Computed values

[r2SCAN] Tm5Al2O2 [Imma]: phonon-limited resistivity at 300 K along the best direction in r2SCAN, with any correction for spin-orbit coupling = 70.89 μΩ cm
[r2SCAN] Nb4SiC3 [P63/mmc]: phonon-limited resistivity at 300 K along the best direction in r2SCAN, with any correction for spin-orbit coupling = 36.76 μΩ cm
[r2SCAN] Zn1 Zr2 [I4/mcm, tetragonal], spin-orbit: if heavy: phonon-limited resistivity at 300 K along the best direction in r2SCAN, with any correction for spin-orbit coupling = 60.38 μΩ cm, ratio of the highest to the lowest resistivity by direction in r2SCAN, with any correction for spin-orbit coupling = 1.34, phonon-limited resistivity at 77 K by Ziman's formula = 12.61 μΩ cm, rise of the phonon-limited resistivity with temperature at 300 K in r2SCAN, with any correction for spin-orbit coupling = 0.354 % per K, Drude lifetime of the electrons at 300 K in r2SCAN, with any correction for spin-orbit coupling = 8.5 fs, plasma energy in r2SCAN, with any correction for spin-orbit coupling = 2.82 eV
[r2SCAN] Al1 Ru2 Sc1 [P4/mmm, tetragonal]: phonon-limited resistivity at 300 K along the best direction in r2SCAN, with any correction for spin-orbit coupling = 12.01 μΩ cm
[r2SCAN] C2 Si1 Ti4 [P6₃/mmc, hexagonal], spin-orbit: if heavy: phonon-limited resistivity at 300 K along the best direction in r2SCAN, with any correction for spin-orbit coupling = 27.94 μΩ cm, ratio of the highest to the lowest resistivity by direction in r2SCAN, with any correction for spin-orbit coupling = 3.75, phonon-limited resistivity at 77 K by Ziman's formula in r2SCAN, with any correction for spin-orbit coupling = 3.64 μΩ cm, rise of the phonon-limited resistivity with temperature at 300 K in r2SCAN, with any correction for spin-orbit coupling = 0.418 % per K, Drude lifetime of the electrons at 300 K in r2SCAN, with any correction for spin-orbit coupling = 12.0 fs, plasma energy in r2SCAN = 3.33 eV
[r2SCAN] GaTi3N2 [P63/mmc]: phonon-limited resistivity at 300 K along the best direction in r2SCAN, with any correction for spin-orbit coupling = 74.18 μΩ cm
[r2SCAN] As1 In1 Pd5 [P4/mmm, tetragonal]: phonon-limited resistivity at 300 K along the best direction in r2SCAN, with any correction for spin-orbit coupling = 9.76 μΩ cm
[r2SCAN] Nb3 Se2 [I4/mmm, tetragonal]: phonon-limited resistivity at 300 K along the best direction in r2SCAN, with any correction for spin-orbit coupling = 18.79 μΩ cm